Simulation summary

Formula & Method & Result \\
\hline
Pnma YCuS2(100) on P4/nmm BaHCl(001) & r2SCAN+rVV10 with HSE06 band edges & VBM of YCuS2 relative to BaHCl 0.776 eV; CBM of YCuS2 relative to BaHCl -1.01 eV \\
P63/mmc MoSe2(0001) on F-43m CdSe(111)A & r2SCAN+rVV10 with HSE06 band edges & VBM of MoSe2 relative to CdSe -0.0299 eV; CBM of MoSe2 relative to CdSe -0.0188 eV \\